Relaxed structures from a DFT study of an In vacancy near the interface of Al2O3 on In-terminated InP(001)

They can include metastable forms and reference structures, such as a clean host or a free molecule. Learned potentials proposed many of the starting structures, and made any amorphous part.

A periodic cell (Al58H2In55O98P48, charge +3), relaxed in r2SCAN:
261
Lattice="11.8136 0 0 0 11.8136 0 0.3338 0.4991 31.6408" pbc="T T T"
In 0.514 0.127 0.049
O 7.921 10.857 0.104
In 8.997 3.055 0.158
In 2.764 3.314 0.222
In 11.521 6.29 0.164
In 6.084 0.03 0.427
In 8.939 9.225 0.906
In 2.935 9.073 0.974
P 4.526 4.753 1.544
P 7.419 1.775 1.7
P 10.299 4.646 1.698
P 1.548 1.707 1.808
P 1.365 7.4 1.843
P 7.318 7.483 1.752
P 10.661 10.78 1.854
P 4.55 10.625 2.018
In 5.9 3.272 3.13
In 8.974 0.303 3.187
In 11.827 3.186 3.174
In 3.074 6.069 3.21
In 8.848 6.089 3.238
In 0.055 9.103 3.299
In 2.981 0.32 3.365
In 5.972 8.979 3.351
P 4.545 1.77 4.733
P 1.551 4.614 4.679
P 7.384 4.636 4.737
P 10.365 7.576 4.706
P 7.503 10.565 4.67
P 10.37 1.77 4.751
P 4.424 7.578 4.791
P 1.561 10.55 4.789
In 6.008 0.222 6.146
In 0.077 6.115 6.139
In 11.846 0.238 6.169
In 3.009 3.179 6.192
In 8.88 3.201 6.217
In 5.948 6.117 6.218
In 8.925 9.081 6.173
In 3.003 9.091 6.269
P 1.53 1.697 7.671
P 7.432 1.692 7.708
P 4.473 4.639 7.704
P 10.4 4.675 7.673
P 1.502 7.587 7.704
P 7.439 7.62 7.676
P 4.524 10.588 7.686
P 10.385 10.56 7.671
In 3.021 0.242 9.126
In 8.928 0.218 9.142
In 11.855 3.165 9.116
In 2.999 6.113 9.139
In 8.933 6.158 9.129
In 5.97 9.089 9.143
In 11.819 9.065 9.139
In 5.954 3.176 9.162
P 10.402 1.694 10.649
P 1.498 4.647 10.635
P 7.466 4.672 10.621
P 4.501 7.574 10.617
P 1.504 10.569 10.59
P 4.468 1.711 10.675
P 10.363 7.615 10.703
P 7.467 10.546 10.652
In 2.945 9.035 11.969
In 11.864 0.193 12.087
In 6.023 0.253 12.065
In 2.976 3.211 12.1
In 8.941 3.208 12.077
In 11.847 6.095 12.111
In 6.023 6.153 12.093
In 8.865 9.069 12.18
P 4.495 10.446 13.418
P 1.45 1.724 13.64
P 7.468 1.763 13.58
P 4.51 4.682 13.554
P 1.541 7.604 13.587
P 10.365 4.662 13.662
P 7.396 7.602 13.733
P 10.393 10.579 13.669
In 3.289 0.381 14.648
In 11.541 8.716 14.926
In 5.934 3.197 15.036
In 3.123 6.207 15.012
In 5.858 9.143 15.113
In 8.838 12.048 15.074
In 11.778 3.194 15.173
In 8.928 6.126 15.199
P 4.769 1.326 16.414
P 1.865 4.442 16.391
P 7.302 10.687 16.521
P 7.295 4.678 16.633
P 10.222 1.784 16.668
P 4.306 7.76 16.728
P 10.558 7.388 16.802
P 2.621 9.137 17.64
In 8.894 9.071 17.579
In 3.113 2.573 17.686
In 6.208 6.545 17.961
In 8.609 3.163 18.205
O 1.619 7.976 18.339
In 1.576 5.721 18.426
In 6.152 12.048 18.487
O 7.331 8.102 18.633
In 11.407 1.131 18.73
O 1.452 2.048 18.859
O 3.144 9.935 18.867
O 7.796 1.415 19.153
O 4.353 3.296 19.174
H 9.552 4.081 19.325
O 8.599 10.266 19.37
O 4.278 0.663 19.669
O 3.291 5.969 19.683
O 5.987 5.848 19.946
Al 0.825 8.376 19.892
O 5.718 10.292 19.86
O 0.759 4.609 19.998
Al 4.581 4.783 20.016
O 11.146 9.23 19.955
Al 7.171 9.285 19.954
Al 4.029 10.806 20.228
O 11.552 11.661 20.278
Al 1.179 2.926 20.354
Al 10.012 10.662 20.396
Al 4.376 2.167 20.763
O 11.343 2.425 20.843
O 11.818 7.055 20.777
Al 7.908 1.413 20.981
O 2.25 8.352 20.955
O 6.209 2.17 21.101
Al 3.079 6.843 21.214
O 9.48 0.48 21.343
O 2.621 2.893 21.311
O 7.127 8.223 21.404
Al 0.428 5.526 21.465
Al 6.19 6.697 21.54
O 4.731 4.017 21.598
Al 10.789 8.385 21.622
O 8.472 3.067 21.675
O 9.447 9.623 21.715
O 3.1 10.631 21.805
Al 11.3 0.814 21.944
Al 10.194 3.262 22.065
Al 6.646 3.656 22.146
O 2.11 5.656 22.145
O 4.538 6.912 22.118
O 7.253 11.925 22.131
O 4.257 1.06 22.309
O 10.852 4.895 22.349
O 1.213 0.904 22.538
Al 2.105 9.272 22.52
Al 3.06 4.07 22.642
O 6.878 5.423 22.555
O 9.747 7.38 22.643
O 0.285 9.113 22.623
Al 8.345 8.588 22.758
Al 5.907 1.001 22.858
Al 8.873 11.492 23.046
Al 2.805 12.059 22.976
O 10.951 2.243 23.305
O 10.769 11.46 23.272
O 6.421 2.634 23.57
O 1.558 3.733 23.747
Al 10.158 6.012 23.665
O 2.819 8.091 23.682
O 4.125 4.738 23.897
O 8.444 9.988 23.929
Al 1.072 2.022 23.973
Al 3.758 6.553 24.041
Al 11.753 10.244 23.995
O 8.755 1.146 24.122
O 7.538 7.692 24.063
O 1.807 10.368 24.127
Al 7.128 6.01 24.276
O 8.852 5.173 24.431
O 2.769 1.224 24.508
O 11.665 6.349 24.544
O 6.108 0.396 24.594
Al 7.254 1.73 24.827
Al 1.121 5.104 24.884
O 5.274 6.851 24.864
Al 10.229 1.617 25.082
Al 2.38 8.974 25.177
O 12.019 1.411 25.37
Al 5 4.479 25.407
O 6.725 4.727 25.421
O 2.554 5.972 25.367
Al 8.111 8.936 25.351
O 10.965 9.554 25.39
O 6.322 9.548 25.61
O 9.417 7.572 25.744
O 10.182 3.315 25.911
Al 8.471 4.116 25.895
Al 11.328 7.766 25.866
Al 3.651 1.353 26.068
O 4.586 2.902 26.127
Al 5.377 8.152 26.093
Al 6.04 11.215 26.079
O 7.782 2.492 26.258
O 1.219 8.32 26.302
O 3.693 8.756 26.291
O 9.682 0.451 26.45
O 1.012 4.262 26.442
O 4.516 11.771 26.736
O 8.567 9.708 26.922
Al 10.232 10.514 26.893
Al 0.701 0.972 26.984
O 4.467 5.281 26.989
Al 11.361 3.594 27.232
Al 2.593 5.065 27.162
O 11.089 6.523 27.176
Al 9.318 6.631 27.242
O 6.588 7.413 27.219
O 12.028 11.163 27.206
O 2.345 1.424 27.291
O 8.656 5.023 27.431
O 6.894 12.083 27.399
Al 8.395 1.264 27.591
Al 2.574 8.09 27.695
Al 4.794 3.608 27.904
O 11.482 1.991 28.01
O 1.908 6.432 28.08
Al 5.565 6.293 28.239
Al 7.66 8.836 28.283
O 3.05 3.77 28.366
O 4.169 7.544 28.432
O 10.8 9.413 28.405
Al 5.362 12.137 28.549
O 4.859 2.04 28.624
O 6.163 4.589 28.604
Al 12.074 6.132 28.556
O 6.08 9.653 28.604
O 8.846 7.456 28.669
O 8.599 2.655 28.752
O 11.66 4.427 28.807
O 1.983 9.513 28.8
Al 0.392 10.368 28.755
Al 3.036 1.893 28.939
Al 7.893 4.228 28.907
O 9.203 12.088 29.001
O 3.66 11.921 29.329
Al 10.622 1.237 29.408
Al 5.149 8.525 29.539
Al 10.02 8.39 29.687
O 11.472 7.112 29.802
O 8.471 9.523 29.782
O 6.084 7.054 29.902
Al 2.996 10.471 29.947
O 11.777 11.722 29.865
Al 8.047 11.195 29.998
O 6.44 11.998 30.014
O 1.715 2.145 30.132
Al 0.555 3.496 30.176
O 8.118 4.82 30.604
O 10.898 2.488 30.717
O 4.134 9.326 30.678
H 4.274 3.017 30.846
O 1.278 4.748 31.183
O 10.391 8.441 31.437
O 2.081 10.801 31.401
In 6.793 6.204 31.633

A periodic cell (Al58H2In55O98P48, net moment 1 μB), relaxed in r2SCAN:
261
Lattice="11.8136 0 0 0 11.8136 0 0.3338 0.4991 31.6408" pbc="T T T"
In 0.508 0.142 0.067
In 8.973 3.051 0.137
O 7.87 10.841 0.114
In 2.747 3.309 0.22
In 11.493 6.289 0.159
In 6.043 0.036 0.424
In 8.906 9.22 0.902
In 2.922 9.08 0.989
P 4.501 4.766 1.533
P 7.388 1.782 1.689
P 10.262 4.649 1.692
P 1.523 1.722 1.821
P 1.333 7.413 1.839
P 7.287 7.49 1.765
P 10.626 10.781 1.842
P 4.521 10.643 2.039
In 5.867 3.28 3.129
In 8.937 0.302 3.181
In 11.79 3.197 3.181
In 3.036 6.07 3.207
In 8.816 6.091 3.248
In 11.829 9.114 3.306
In 2.938 0.33 3.389
In 5.943 8.989 3.365
P 4.505 1.789 4.736
P 10.33 1.771 4.736
P 1.512 4.623 4.678
P 7.344 4.642 4.736
P 10.324 7.588 4.707
P 7.471 10.574 4.671
P 4.383 7.583 4.777
P 1.503 10.569 4.798
In 5.959 0.224 6.155
In 11.785 0.253 6.205
In 2.965 3.191 6.215
In 8.844 3.194 6.217
In 5.9 6.123 6.228
In 11.848 6.124 6.15
In 8.881 9.088 6.197
In 2.955 9.095 6.262
P 1.475 1.717 7.681
P 7.39 1.694 7.687
P 4.421 4.661 7.711
P 10.356 4.67 7.654
P 1.458 7.604 7.685
P 7.379 7.63 7.676
P 4.466 10.586 7.666
P 10.32 10.573 7.694
In 2.953 0.226 9.135
In 8.876 6.14 9.121
In 8.826 0.209 9.189
In 5.916 3.175 9.156
In 11.818 3.205 9.161
In 2.945 6.149 9.165
In 5.89 9.089 9.167
In 11.787 9.081 9.155
P 4.429 1.699 10.615
P 10.332 1.708 10.614
P 7.386 4.69 10.608
P 10.327 7.585 10.639
P 1.474 10.551 10.604
P 1.458 4.713 10.656
P 4.426 7.599 10.658
P 7.324 10.557 10.679
In 2.996 3.235 12.049
In 11.795 0.203 12.072
In 8.87 3.218 12.064
In 5.929 6.137 12.145
In 8.781 9.002 12.09
In 2.899 9.05 12.101
In 5.82 0.217 12.165
In 11.825 6.189 12.187
P 1.468 1.781 13.449
P 7.365 1.762 13.509
P 10.299 10.469 13.471
P 4.46 4.641 13.608
P 10.321 4.673 13.602
P 4.27 10.544 13.62
P 7.356 7.585 13.697
P 1.443 7.702 13.722
In 8.824 12.005 14.844
In 2.741 0.271 15.021
In 11.814 3.169 15.002
In 5.912 3.132 15.109
In 2.954 6.124 15.063
In 5.847 9.18 15.103
In 8.937 6.129 15.185
In 11.581 9.064 15.209
P 10.656 1.269 16.285
P 4.588 1.349 16.431
P 0.432 11.454 16.407
P 1.594 4.548 16.508
P 4.618 7.414 16.502
P 7.293 10.768 16.459
P 7.576 4.393 16.645
P 10.474 7.42 16.781
In 8.839 9.117 17.544
In 3.059 2.837 17.647
In 6.457 6.327 17.935
In 9.043 2.644 18.089
O 1.565 7.942 18.172
In 1.241 6.017 18.534
In 6.018 12.091 18.456
O 7.279 8.095 18.57
In 1.048 11.829 18.787
O 1.541 2.012 18.866
O 7.782 1.32 19.142
H 10.074 3.614 19.061
O 4.405 3.315 19.151
O 8.603 10.23 19.378
O 2.425 10.389 19.363
Al 1.339 8.913 19.574
O 3.236 5.935 19.683
O 4.272 0.676 19.758
O 5.576 10.23 19.785
O 5.992 5.843 19.938
Al 7.103 9.282 19.888
O 11.428 9.335 19.882
O 0.71 4.58 19.974
Al 4.546 4.814 19.993
Al 1.1 2.904 20.305
Al 10.111 10.655 20.333
Al 3.907 10.829 20.301
O 11.568 11.755 20.35
O 11.912 7.017 20.736
Al 4.352 2.222 20.757
Al 7.928 1.403 20.965
O 11.386 2.472 21.048
O 2.367 8.4 20.99
O 6.223 2.173 21.103
Al 3.045 6.827 21.175
O 2.584 2.92 21.27
O 9.483 0.467 21.376
Al 0.432 5.509 21.443
O 7.154 8.233 21.359
Al 6.184 6.719 21.515
Al 11.016 8.364 21.469
O 4.73 4.021 21.578
O 9.612 9.555 21.613
O 8.499 3.076 21.666
Al 11.322 0.832 21.93
O 3.211 10.662 22.005
Al 10.22 3.269 22.143
Al 6.667 3.673 22.105
O 4.524 6.887 22.11
O 2.116 5.65 22.183
O 7.249 11.949 22.152
O 4.239 1.19 22.367
O 10.888 4.894 22.406
O 6.899 5.44 22.525
O 1.225 0.906 22.611
Al 3.052 4.063 22.615
O 9.874 7.398 22.605
O 0.362 9.132 22.638
Al 2.166 9.277 22.558
Al 8.481 8.574 22.652
Al 5.909 1.066 22.829
Al 8.899 11.537 23.035
Al 2.838 12.115 23.044
O 10.787 11.501 23.319
O 10.931 2.285 23.45
O 6.454 2.685 23.562
Al 10.21 6.042 23.644
O 2.855 8.1 23.735
O 1.582 3.729 23.78
O 8.506 9.984 23.842
O 4.134 4.733 23.884
Al 1.04 2.044 24.002
Al 3.784 6.551 23.97
O 7.599 7.705 23.992
Al 11.774 10.246 23.98
O 8.748 1.14 24.172
Al 7.187 6.022 24.226
O 1.799 10.364 24.229
O 8.896 5.197 24.432
O 6.083 0.453 24.605
O 2.772 1.239 24.581
O 11.691 6.368 24.588
Al 7.251 1.767 24.822
O 5.295 6.857 24.83
Al 1.149 5.114 24.874
Al 10.244 1.628 25.098
Al 2.39 8.975 25.213
Al 8.149 8.958 25.27
O 12.036 1.458 25.441
Al 5.017 4.532 25.391
O 6.75 4.771 25.408
O 2.587 5.965 25.38
O 10.985 9.565 25.401
O 6.343 9.576 25.569
O 9.425 7.594 25.738
Al 8.48 4.142 25.893
Al 11.348 7.774 25.861
O 10.167 3.323 25.975
Al 5.394 8.171 26.029
Al 3.679 1.388 26.092
O 4.607 2.95 26.143
Al 6.058 11.244 26.065
O 7.768 2.522 26.269
O 3.717 8.75 26.332
O 1.235 8.322 26.355
O 9.701 0.473 26.494
O 1.019 4.29 26.457
O 4.543 11.797 26.768
O 8.57 9.729 26.88
Al 10.249 10.524 26.871
Al 0.738 0.983 27.016
O 4.486 5.322 26.998
Al 2.606 5.093 27.145
Al 11.385 3.593 27.237
O 11.083 6.551 27.191
Al 9.317 6.657 27.226
O 6.551 7.464 27.227
O 12.048 11.178 27.23
O 2.377 1.446 27.332
O 8.635 5.062 27.433
O 6.916 12.094 27.409
Al 8.399 1.301 27.597
Al 2.585 8.095 27.722
Al 4.807 3.644 27.9
O 11.522 2.004 28.057
O 1.915 6.435 28.101
Al 5.545 6.335 28.248
Al 7.648 8.871 28.24
O 3.067 3.804 28.379
O 10.797 9.435 28.413
O 4.145 7.554 28.517
Al 5.367 12.159 28.537
O 4.878 2.072 28.63
O 6.153 4.635 28.635
Al 12.075 6.145 28.553
O 8.831 7.485 28.648
O 6.076 9.697 28.611
O 8.569 2.693 28.769
O 11.651 4.443 28.817
O 1.994 9.531 28.836
Al 0.399 10.371 28.764
Al 7.882 4.272 28.902
Al 3.06 1.931 28.961
O 9.195 12.136 29.044
Al 10.644 1.232 29.421
O 3.673 11.956 29.358
Al 5.159 8.563 29.555
Al 10 8.407 29.671
O 11.473 7.131 29.8
O 8.464 9.553 29.756
O 6.11 7.102 29.913
O 11.786 11.72 29.889
Al 3.007 10.504 29.966
Al 8.029 11.216 29.997
O 6.429 12.029 30.017
O 1.729 2.172 30.155
Al 0.548 3.505 30.174
O 8.118 4.854 30.608
O 10.9 2.49 30.731
O 4.159 9.373 30.707
H 4.274 2.979 30.883
O 1.263 4.754 31.195
O 10.342 8.426 31.43
O 2.088 10.827 31.423
In 6.783 6.224 31.633

A periodic cell (Al58H2In55O98P48, net moment 1 μB), relaxed in r2SCAN:
261
Lattice="11.8136 0 0 0 11.8136 0 0.3338 0.4991 31.6408" pbc="T T T"
In 0.513 0.14 0.065
In 8.977 3.052 0.129
O 7.888 10.849 0.112
In 2.752 3.308 0.217
In 11.501 6.29 0.154
In 6.059 0.037 0.428
In 8.92 9.227 0.902
In 2.935 9.077 0.989
P 4.516 4.757 1.54
P 7.41 1.778 1.695
P 10.281 4.641 1.688
P 1.544 1.714 1.823
P 1.353 7.402 1.837
P 7.308 7.486 1.764
P 10.646 10.778 1.851
P 4.545 10.631 2.037
In 5.893 3.277 3.133
In 8.964 0.304 3.192
In 11.814 3.195 3.182
In 3.061 6.067 3.213
In 8.843 6.088 3.244
In 0.045 9.105 3.305
In 2.971 0.323 3.386
In 5.971 8.984 3.369
P 4.543 1.775 4.737
P 10.365 1.767 4.749
P 1.544 4.613 4.684
P 7.379 4.635 4.737
P 10.361 7.575 4.708
P 7.504 10.566 4.679
P 4.417 7.574 4.786
P 1.549 10.549 4.794
In 6.002 0.22 6.168
In 11.838 0.239 6.195
In 3.005 3.177 6.214
In 8.88 3.196 6.229
In 0.072 6.116 6.16
In 5.941 6.115 6.232
In 8.927 9.08 6.197
In 2.998 9.086 6.279
P 1.529 1.692 7.68
P 7.437 1.686 7.704
P 4.469 4.641 7.709
P 10.399 4.665 7.672
P 1.505 7.585 7.703
P 7.433 7.615 7.676
P 4.515 10.578 7.683
P 10.388 10.554 7.686
In 8.927 6.145 9.147
In 3.009 0.218 9.16
In 8.921 0.211 9.176
In 5.954 3.165 9.177
In 11.864 3.173 9.154
In 2.991 6.111 9.174
In 5.964 9.083 9.169
In 11.839 9.067 9.176
P 10.409 1.688 10.642
P 7.456 4.662 10.62
P 4.491 7.577 10.628
P 1.513 10.554 10.626
P 4.473 1.695 10.652
P 1.508 4.651 10.655
P 10.379 7.588 10.678
P 7.442 10.547 10.652
In 5.983 0.236 12.12
In 2.983 3.171 12.124
In 8.943 3.195 12.097
In 5.989 6.124 12.125
In 2.965 9.029 12.065
In 11.866 0.2 12.15
In 11.854 6.104 12.172
In 8.892 9.064 12.155
P 4.467 10.501 13.476
P 1.507 1.722 13.619
P 7.47 1.741 13.561
P 4.51 4.627 13.574
P 1.52 7.604 13.623
P 10.357 10.544 13.612
P 10.399 4.609 13.66
P 7.43 7.583 13.663
In 3.031 6.108 15.047
In 3.039 11.973 14.954
In 8.944 0.302 15.095
In 5.987 3.174 15.083
In 11.781 8.996 15.129
In 5.898 9.13 15.074
In 11.755 3.052 15.218
In 8.93 6.073 15.161
P 4.71 1.395 16.42
P 1.348 10.731 16.39
P 1.648 4.544 16.493
P 4.503 7.556 16.527
P 7.245 10.782 16.461
P 10.508 1.442 16.736
P 7.475 4.541 16.661
P 10.426 7.52 16.663
In 8.824 9.156 17.602
In 3.08 2.79 17.652
In 6.32 6.441 17.926
In 8.93 2.858 18.16
O 1.467 7.938 18.184
In 6.018 0.304 18.515
In 1.316 5.989 18.535
O 7.258 8.136 18.59
In 0.886 11.849 18.613
O 1.528 1.988 18.835
O 7.74 1.368 19.17
O 4.395 3.326 19.155
H 9.571 3.969 19.313
O 8.54 10.272 19.396
O 2.314 10.444 19.397
Al 1.278 8.943 19.579
O 3.231 5.954 19.688
O 4.241 0.7 19.751
O 5.515 10.248 19.793
O 5.962 5.875 19.936
Al 7.043 9.312 19.914
O 11.349 9.334 19.868
O 0.696 4.574 19.956
Al 4.536 4.823 19.999
Al 1.078 2.888 20.278
Al 10.063 10.677 20.335
Al 3.823 10.857 20.284
O 11.518 11.772 20.276
O 11.875 7.025 20.747
Al 4.324 2.232 20.767
Al 7.901 1.418 20.978
O 11.356 2.474 21.025
O 2.331 8.408 20.978
O 6.19 2.182 21.132
Al 3.013 6.84 21.186
O 2.558 2.923 21.254
O 9.46 0.474 21.377
Al 0.399 5.507 21.423
O 7.109 8.254 21.376
Al 6.153 6.73 21.523
Al 10.969 8.368 21.466
O 4.7 4.034 21.582
O 9.565 9.569 21.615
O 8.465 3.07 21.715
Al 11.303 0.828 21.891
O 3.181 10.667 22.008
Al 10.196 3.269 22.135
Al 6.647 3.678 22.128
O 4.492 6.892 22.119
O 2.083 5.648 22.169
O 7.225 11.956 22.158
O 4.208 1.197 22.371
O 10.86 4.896 22.395
O 6.869 5.451 22.532
Al 2.133 9.283 22.55
O 1.198 0.91 22.591
Al 3.021 4.069 22.607
O 9.835 7.407 22.606
O 0.327 9.145 22.62
Al 8.446 8.586 22.662
Al 5.88 1.073 22.832
Al 8.879 11.542 23.036
Al 2.808 12.119 23.037
O 10.769 11.507 23.3
O 10.914 2.295 23.445
O 6.414 2.693 23.586
Al 10.185 6.043 23.633
O 2.818 8.097 23.727
O 1.558 3.73 23.774
O 4.105 4.734 23.886
O 8.485 9.994 23.854
Al 1.003 2.047 23.986
Al 3.762 6.554 23.976
O 7.576 7.714 24.004
Al 11.746 10.25 23.972
O 8.727 1.145 24.173
Al 7.159 6.034 24.235
O 1.766 10.361 24.226
O 8.873 5.207 24.435
O 6.062 0.452 24.608
O 2.742 1.231 24.578
O 11.664 6.37 24.582
Al 7.23 1.767 24.827
O 5.275 6.867 24.826
Al 1.124 5.117 24.868
Al 10.224 1.635 25.093
Al 2.361 8.973 25.207
Al 8.132 8.963 25.279
O 12.014 1.458 25.434
Al 4.999 4.508 25.382
O 6.727 4.773 25.41
O 2.561 5.97 25.378
O 10.963 9.567 25.396
O 6.326 9.578 25.578
O 9.404 7.6 25.747
Al 8.46 4.146 25.891
Al 11.324 7.774 25.86
O 10.148 3.326 25.975
Al 5.375 8.174 26.031
Al 3.658 1.375 26.084
O 4.589 2.934 26.141
Al 6.042 11.245 26.067
O 7.75 2.525 26.272
O 3.693 8.75 26.323
O 1.211 8.322 26.356
O 9.685 0.476 26.49
O 1 4.289 26.451
O 4.528 11.793 26.772
O 8.556 9.734 26.888
Al 10.233 10.527 26.869
Al 0.721 0.981 27.005
O 4.468 5.311 26.988
Al 2.589 5.089 27.137
Al 11.37 3.592 27.235
O 11.065 6.545 27.188
Al 9.3 6.655 27.229
O 6.537 7.461 27.224
O 12.03 11.177 27.227
O 2.361 1.435 27.329
O 8.616 5.06 27.434
O 6.902 12.096 27.412
Al 8.387 1.302 27.596
Al 2.568 8.092 27.715
Al 4.789 3.637 27.896
O 11.511 2.002 28.054
O 1.902 6.431 28.097
Al 5.531 6.327 28.238
Al 7.638 8.87 28.245
O 3.048 3.796 28.372
O 10.786 9.43 28.411
Al 12.062 6.14 28.546
O 4.134 7.55 28.504
Al 5.358 12.156 28.541
O 4.865 2.069 28.635
O 6.135 4.629 28.632
O 6.066 9.693 28.615
O 8.818 7.483 28.654
O 8.553 2.689 28.774
O 11.644 4.438 28.817
O 1.982 9.527 28.834
Al 0.388 10.367 28.759
Al 7.865 4.267 28.901
Al 3.047 1.921 28.954
O 9.193 12.133 29.04
Al 10.642 1.226 29.42
O 3.664 11.949 29.359
Al 5.147 8.555 29.548
Al 9.994 8.404 29.671
O 11.459 7.12 29.799
O 8.457 9.549 29.762
O 6.093 7.093 29.911
O 11.785 11.714 29.889
Al 2.997 10.497 29.965
Al 8.029 11.215 29.996
O 6.428 12.026 30.021
O 1.726 2.165 30.157
Al 0.549 3.502 30.169
O 8.11 4.85 30.607
O 10.901 2.486 30.729
O 4.147 9.362 30.701
H 4.282 2.997 30.873
O 1.267 4.748 31.193
O 10.356 8.436 31.428
O 2.09 10.822 31.43
In 6.782 6.224 31.63
